Within PBE+D3(BJ), a 2D sheet of SnO (space group Pmn2<sub>1</sub>, #31) (thickness of 4 layers) (remark: doubtful) is found to have a m<sub>h</sub>* (harmonic average over directions) of 1.553 m_0.
Within PBE, B<sub>4</sub>PN<sub>3</sub> (space group P-43m, #215) is found to have a m<sub>h</sub>* (harmonic average over directions) of 0.424 m_0, a G<sub>H</sub> of 261.2 GPa, a modulus of elasticity (Hill average) of 596.6 GPa, a largest normal-mode wavenumber at the simulation cell's Brillouin-zone center of 1153 1/cm, a mixing energy relative to BN and BP in the F-43m structure of 480.5 meV/atom and a ν (Hill average) of 0.142.
Within rVV10, a sheet of Th2SeS5 (space group Pm) (1 layer) is found to have a m<sub>h</sub>* (harmonic average over directions) of 0.733 m_0.
matlockite-type SrFCl was studied in PBE (remark: doubtful), where its m<sub>h</sub>* (harmonic average over directions) equals 1.650 m_0.
Within r2SCAN, Zr<sub>3</sub>TiPd<sub>4</sub>Sn<sub>4</sub> (space group P-43m, #215) is found to have a m<sub>h</sub>* (harmonic average over directions) of 0.616 m_0 and a mixing energy relative to TiPdSn and ZrPdSn in the F-43m structure of 9.439 meV/atom.
Within PBE+D3(BJ), a 2D sheet of beta-ZrNBr (1L nanosheet) is found to have a m<sub>h</sub>* (harmonic average over directions) of 1.674 m_0.
Within PBEsol, Sr<sub>2</sub>AlTaO<sub>6</sub> (space group P4/mcc, #124) (remark: doubtful) is found to have a m<sub>h</sub>* (harmonic average over directions) of 2.820 m_0.
BiSbS3 (space group P21/m) was studied in LDA (VWN) (remark: doubtful), where its m<sub>h</sub>* (harmonic average over directions) equals 0.368 m_0.